Simulation summary

PET-OMat-S (machine-learned potential) run on Ba3Sc2Bi4(010) slab (C2/m), 9.9 Å film finished: surface energy = 0.52 J/m2
DFT-r2SCAN run on In5Ge, (010)-cut slab, about 8 Å thick, with Al for the outermost In finished: density of states within about 0.2 eV of the Fermi level = 0.488 states/eV per atom
MACE-MPA-0 (machine-learned potential) run on ZnAlAsSe (R3m) finished: formation energy = -0.60 eV/atom
r2SCAN+rVV10 run on rutile-type RuO2, Ag at the Ru position (Ag_Ru), 1 in 8 finished: density of states within about 0.4 eV of the Fermi level = 0.512 states/eV per atom